DFT results

Crystal & Space group & System & Theory & Voronoi atomic spin population ρ [electrons] \\
\hline
monoclinic hafnium oxide & P21/c & interstitial Cu neighboring Sr on the Hf site (Cu_i–Sr_Hf), charge +2, spin 1/2, about C1 symmetry, nucleus: Hf with 7 O at 2.01 to 2.33 Å, 2.08 Å from the atom with the most spin & PBEsol on HSE06 geometries & -0.009 \\